Computed values

Formula  Case  Functional  Remark  E<sub>th</sub> (thermochemical, 0 K) [eV]
dissociative electron ionisation of an isolated W(O)H molecule giving neutral WO, H⁺ and 2 outgoing electrons  -  PBE0-D3(BJ)//ωB97X-D3(BJ)  not checked against measurements; a ground state's spin is unsure  16.50
gas-phase dissociative electron attachment e⁻ + In(allyl)Me → In(allyl)⁻ + CH3  -  r²SCAN-D4//ωB97X-D3(BJ)  not checked against measurements  0.41
dissociative electron capture by SnH<sub>3</sub>(SiH<sub>3</sub>) in the gas phase giving SnH<sub>3</sub> + SiH<sub>3</sub>⁻  -  PBE0-D3(BJ)//ωB97X-D3(BJ)  not checked against measurements  1.47
gas-phase NiCl⁺ production via e⁻ + NiCl(OH) → NiCl⁺ + OH + 2e⁻  -  ωB97M-V//ωB97X-D3(BJ)  not checked against measurements  12.85
the gas-phase ion-pair formation e⁻ + BH2(NH2) → BH(NH2)⁺ + H⁻ + e⁻  -  ωB97M-V//ωB97X-D3(BJ)  not checked against measurements  10.57
the gas-phase dissociative ionization e⁻ + LaCl3(OH2) → LaCl3 + H2O⁺ + 2 e⁻  -  CCSD(T)//ωB97X-D3(BJ)  not checked against measurements  13.54
electron-impact ion-pair formation from gas-phase CHFBrI giving CHFBr⁺ and I⁻  -  r²SCAN-D4//ωB97X-D3(BJ)  not checked against measurements  7.36
As⁺ production in the gas phase through e⁻ + AsN → As⁺ + N + 2e⁻  parent molecule: arsenic mononitride  B2GP-PLYP-D3(BJ)//ωB97X-D3(BJ)  this method's mean absolute error is over its lab check's limit; an atom's spin-orbit lowering may be too small  14.56
the gas-phase dissociative ionization e⁻ + ZnCpCl → ZnCl + Cp⁺ + 2 e⁻  -  r²SCAN-D4//ωB97X-D3(BJ)  not checked against measurements  10.94
gas-phase ion-pair formation e⁻ + PbMe2 → PbMe⁺ + CH3⁻ + e⁻  -  CCSD(T)//ωB97X-D3(BJ)  not checked against measurements  8.59
gas-phase dissociative ionization e⁻ + GaMe2(NH3) → GaMe2⁺ + NH3 + 2 e⁻  -  PBE0-D3(BJ)//ωB97X-D3(BJ)  not checked against measurements  6.47
the gas-phase dissociative electron attachment e⁻ + Ca(O2CH) → Ca + O2CH⁻  -  B2GP-PLYP-D3(BJ)//ωB97X-D3(BJ)  not checked against measurements  1.19
electron-impact ion-pair formation from gas-phase MoCl<sub>2</sub>(CO)<sub>2</sub> giving MoCl(CO)<sub>2</sub>⁺ and Cl⁻  -  r²SCAN-D4//ωB97X-D3(BJ)  not checked against measurements; a ground state's spin is unsure  8.54
dissociative electron capture by AsH(NH<sub>2</sub>) in the gas phase giving AsH + NH<sub>2</sub>⁻  -  r²SCAN-D4//ωB97X-D3(BJ)  not checked against measurements  2.12
the gas-phase ion-pair formation e⁻ + WO2H → W(O)H⁺ + O⁻ + e⁻  -  r²SCAN-D4//ωB97X-D3(BJ)  not checked against measurements  14.01
the gas-phase dissociative electron attachment e⁻ + ReH4 → ReH3 + H⁻  -  CCSD(T)//ωB97X-D3(BJ)  not checked against measurements; a ground state's spin is unsure  2.00
gas-phase ion-pair formation e⁻ + ZnMe(vinyl) → ZnMe⁺ + C2H3⁻ + e⁻  -  PBE0-D3(BJ)//ωB97X-D3(BJ)  not checked against measurements  10.13
gas-phase dissociative electron attachment e⁻ + MoCp2F2 → MoCpF2⁻ + Cp  -  B2GP-PLYP-D3(BJ)//ωB97X-D3(BJ)  not checked against measurements  1.58
electron-induced ion-pair dissociation of gaseous IrBr(CO) into CO⁺ and IrBr⁻  -  B2GP-PLYP-D3(BJ)//ωB97X-D3(BJ)  not checked against measurements; a ground state's spin is unsure  14.75
gas-phase DEA channel SiCl<sub>2</sub>(py) + e⁻ → Cl⁻ + SiCl(py)  py: pyridine  PBE0-D3(BJ)//ωB97X-D3(BJ)  not checked against measurements  0.46
electron-induced ion-pair dissociation of gaseous InCl<sub>2</sub>(OSiH<sub>3</sub>) into the InCl<sub>2</sub>⁻ anion and a rearranged SiH<sub>3</sub>O⁺ cation  -  B2GP-PLYP-D3(BJ)//ωB97X-D3(BJ)  not checked against measurements  6.49
gas-phase electron-impact dissociative ionization e + TeO<sub>2</sub>F → TeOF⁺ + O + 2e  -  ωB97M-V//ωB97X-D3(BJ)  not checked against measurements  11.92
gas-phase dissociative electron attachment e⁻ + Al(MeCp)Me → AlMe + MeCp⁻  -  CCSD(T)//ωB97X-D3(BJ)  not checked against measurements  0.25
gas-phase DEA pathway of RuO(OH) with RuO⁻ as the ionic fragment and OH as the neutral fragment  -  CCSD(T)//ωB97X-D3(BJ)  not checked against measurements; some of this molecule's thresholds have a large triples correction; a ground state's spin is unsure  2.52
gas-phase ion-pair formation e⁻ + RuCpCl(CO) → RuCp(CO)⁺ + Cl⁻ + e⁻  -  ωB97M-V//ωB97X-D3(BJ)  not checked against measurements  6.85
gas-phase dissociative electron attachment e⁻ + Rh(acac)2 → Rh(acac)⁻ + acac  acac: acetylacetonato  r²SCAN-D4//ωB97X-D3(BJ)  not checked against measurements; a ground state's spin is unsure  3.48
gas-phase ion-pair formation e⁻ + SiMe(SiH3) → Si(SiH3)⁺ + CH3⁻ + e⁻  -  B2GP-PLYP-D3(BJ)//ωB97X-D3(BJ)  not checked against measurements  10.62
the gas-phase dissociative electron attachment e⁻ + AlMe(OMe)2 → Al(OMe)2⁻ + CH3  -  ωB97M-V//ωB97X-D3(BJ)  not checked against measurements  2.13
gas-phase ion-pair formation e⁻ + iPr-fmd → CH3CHNCHNCH(CH3)2⁺ + CH3⁻ + e⁻  parent molecule: the neutral radical of the N,N'-diisopropylformamidinato ligand  CCSD(T)//ωB97X-D3(BJ)  not checked against measurements  9.58
gas-phase dissociative electron attachment e⁻ + MgCp(NCO) → MgCp + NCO⁻  -  PBE0-D3(BJ)//ωB97X-D3(BJ)  not checked against measurements  1.31
gas-phase ion-pair formation e⁻ + TeH(tBu) → Te(tBu)⁺ + H⁻ + e⁻  -  ωB97M-V//ωB97X-D3(BJ)  not checked against measurements  9.92
the gas-phase dissociative ionization e⁻ + SnH(OMe)2 → SnH(OMe) + OCH3⁺ (rearranged) + 2 e⁻  -  ωB97M-V//ωB97X-D3(BJ)  not checked against measurements  8.88